formula & system & method & remark & result \\
\hline
reaction Mo(N(CH3)2)4* → Mo(CH3NCH2)(N(CH3)2)3* + H* on Mo(110) precovered with 3.4 N(CH3)2 per nm² & periodic surface cell of 1.75 square nanometres & r²SCAN+rVV10//rev-vdW-DF2 & the same calculation in rev-vdW-DF2 missed its lab check on clean surfaces' barriers; the barrier may be too low, as DFT didn't follow the whole path & activation energy (E$_{a}$) relative to the adsorbed reactant state 0.27 eV; E$_{TS}$ relative to the gas-phase reactant -1.00 eV; ΔE$_{a}$,app (covered − clean), with gas-phase reference states 2.96 eV \\
bond scission of adsorbed CH$_{3}$NHCH that gives CH$_{3}$NHC* and H* on ruthenium (10$\bar{1}$1) & - & r²SCAN+rVV10//rev-vdW-DF2 & the same calculation in rev-vdW-DF2 missed its lab check & activation energy (E$_{a}$) relative to the adsorbed reactant state 0.30 eV \\